trigonal BeMg₃SeTe₃ (P3m1) / PET-MAD-S 1.6 (machine-learned potential) / bulk elastic modulus: 41 GPa
tetragonal Pt₅SiP (P4/mmm) / PET-OMat-S (machine-learned potential) / bulk elastic modulus: 215 GPa
Pd9Al2Sn (P-3m1) / PBEsol / bulk elastic modulus: 187 GPa
tetragonal Ni₂AuIn (P4/mmm) / HSE06 / bulk elastic modulus: 157 GPa